When a phosphorus atom occupying a selenium lattice site (PSe) in mercury(II) selenide (space group R3m) (-1.2% (111) epitaxial strain, dopant fraction 1/16) is calculated with MACE-MPA-0 (machine-learned potential), the substitution energy is 0.74 eV.
When the (11-20) surface of WTaN2 (space group P-6m2) (5.8 Å thick) is calculated with rev-vdW-DF2, the work function is 4.77 eV.
When a (111) surface slab of nickel diarsenide (approximately 10 Å thick, with P on the outermost As sites) is calculated with DFT (PBE), the mean distance to the nearest neighbour is 2.488 Å, the height between the outermost atoms is 7.791 Å and the distance from a replaced site to the nearest atom of the rest of the film is 2.464 Å.
We ran PET-OMAD-S (machine-learned potential) on the (010) surface of Ga2GeSiO7 (space group Cm) (8.1 Å thick) and found that its surface energy is 1.29 J/m2.
We ran rev-vdW-DF2 on an arsenic atom occupying a sulfur lattice site (AsS) (site 2 of 3) in PtTaS3Se (space group P3m1) (substituted fraction x = 1/12) and found that its density of states within about 0.4 eV of the Fermi level is 0.381 states/eV per atom.
We ran DFT (PBEsol) on the (100) surface of scandium orthoaluminate (space group C2/m) (18.5 Å thick) and found that its theoretical smallest direct gap is 4.400 eV.
We ran PBEsol+D3(BJ) on the (100) surface of ordered Ge0.5Si0.5O2 (space group C2/m) (8.7 Å thick) (remark: doubtful: the gap is so narrow that the bands may be crossed or inverted) and found that its theoretical band gap is 0.05 eV.
When As substituting for Se (site 4 of 5) in Hf3SSe5 (space group P3m1) (5% As) is calculated with PBE+D3(BJ), the lattice constant a is 3.697 Å, the lattice constant c is 17.90 Å, the mean distance from the doped site to its 3 nearest neighbours is 2.650 Å and the change in volume per atom is -0.857 %.
We ran r2SCAN meta-GGA on a gallium atom occupying an iron lattice site (GaFe) in CoFeSi4 (space group R-3m) (substituted fraction x = 1/4) (remark: doubtful: it includes the strain energy of another functional's geometry) and found that its substitution energy is 0.85 eV.
When a neutral vacant gallium site (VGa) (site 2 of 2) in ordered Ga0.75Al0.25As (space group Pmm2) (supercell size: 32 atoms) is calculated with DFT (PBEsol) (remark: doubtful: the moment doesn't fit the electron count, so bands are partly filled on this k-mesh), the net spin moment of the cell is 1.888 μB and the largest spin moment on one atom is 0.103 μB.
We ran PET-OMat-S (machine-learned potential) on the (110) surface of chalcopyrite CGSe (space group I-42d) (8.0 Å thick) and found that its surface energy is 0.33 J/m2.
When BiMnSe2I (space group C2/m) is calculated with SCAN (remark: doubtful: it includes the strain energy of another functional's geometry), the energy of formation is -0.60 eV/atom.
We ran r2SCAN meta-GGA on PbHfSi3O9 (space group P-6c2) and found that its hole mass (harmonic mean over directions) is 1.152 m_e.
When the (111) surface of Ni3In (space group Pm-3m) (8.6 Å film) is calculated with RPBE, the work function is 4.23 eV.
We ran MACE-MPA-0 (machine-learned potential) on ordered Mg0.25Cd0.25Zn0.5O (space group Amm2) and found that its energy of formation is -1.72 eV/atom.
When a nitrogen atom occupying an oxygen lattice site (NO) (next to 1 Al, 1 Ga and 2 Sc) in ordered ScGa0.5Al0.5O3 (space group Cm) (substituted fraction x = 1/24) is calculated with DFT (PBEsol), the net spin moment of the cell is 1 μB and the largest spin moment on one atom is 0.453 μB.
We ran DFT (PBE) on Co2AsI (space group P-6m2) (remark: doubtful: it includes the strain energy of another functional's geometry) and found that its energy of formation is 0.17 eV/atom.
When Cl substituting for O in rock-salt BaO (space group Fm-3m) (1 in 16) is calculated with r2SCAN meta-GGA, the lattice constant a is 5.589 Å, the mean distance from the doped site to its 6 nearest neighbours is 3.014 Å and the change in volume per atom is 2.568 %.
We ran HSE06 hybrid DFT on the (11-20) surface of AlGaNP (space group P3m1) (3.5 Å thick) and found that its theoretical smallest direct gap is 3.421 eV.
When Sc3Mg (space group Imm2) is calculated with DFT (PBEsol), the density of states within about 0.4 eV of the Fermi level is 1.553 states/eV per atom, the Drude plasma energy (mean over directions) is 1.885 eV, the resistivity times mean free path, ρλ (mean over directions) is 26.90 10⁻¹⁶ Ω m² and the energy of mixing from Sc and Mg in the P63/mmc structure is 20.74 meV/atom.
When InBP2 (space group R3m) is calculated with DFT-LDA, the lattice constant a is 3.605 Å and the lattice constant c is 18.68 Å.
We ran DFT (PBEsol) on a bismuth atom occupying a tin lattice site (BiSn) in SnSi5 (space group P2/m) (substituted fraction x = 1/4) (remark: doubtful: it includes the strain energy of another functional's geometry) and found that its substitution energy is 0.87 eV.
When the (100) surface of MoWNbSi6 (space group Fmm2) (4.6 Å thick) is calculated with r2SCAN meta-GGA, the density of states within about 0.2 eV of the Fermi level is 0.600 states/eV per atom.
As measured, HfP (P63/mmc) has a = 3.65, c = 12.37 Å (hexagonal) and a density of 9.78 g/cm³ (hexagonal, theoretical (X-ray) density). We ran r2SCAN meta-GGA on TiP-type hafnium monophosphide and found that its lattice constant a is 3.665 Å, its lattice constant c is 12.35 Å, its density is 9.683 g/cm³, its mean distance to the nearest neighbour is 2.589 Å and its shortest distance between two atoms is 2.556 Å.
We ran r2SCAN meta-GGA on a gallium atom occupying a germanium lattice site (GaGe) (site 2 of 2) in ScGe2SbTe5 (space group P3m1) (substituted fraction x = 1/8) (remark: doubtful: it includes the strain energy of another functional's geometry) and found that its substitution energy is -0.21 eV.
We ran PET-MAD-S 1.6 (machine-learned potential) on ordered K0.5Na0.5Au2 (space group P63mc) and found that its energy of formation is -0.33 eV/atom.
We ran PBE+D3(BJ) on ordered MgBr1.5Cl0.5 (space group Cm) and found that its theoretical band gap is 4.59 eV.
We ran PBE+D3(BJ) on the (0001) surface of α-quartz germanium(IV) oxide (space group P3121) (11.6 Å thick) and found that its surface energy is 0.77 J/m2.
We ran RPBE on an indium atom occupying a silicon lattice site (InSi) in monoclinic lanthanum monosilicate (substituted fraction x = 1/4) and found that its net spin moment of the cell is 1 μB and its largest spin moment on one atom is 0.337 μB.
We ran r2SCAN meta-GGA on the (110) surface of ScTaGe4 (space group F222) (6.6 Å film) and found that its density of states within about 0.2 eV of the Fermi level is 0.407 states/eV per atom.
When the (001) surface of MoGeSi (space group Cmcm) (7.0 Å thick) is calculated with r2SCAN meta-GGA, the work function is 4.27 eV.
We ran HSE06@PBE on a (001) surface slab of ordered Hf0.5Zr0.5O2 (~8 Å thick ({101} of the parent tetragonal lattice)) and found that its electron affinity is 2.41 eV.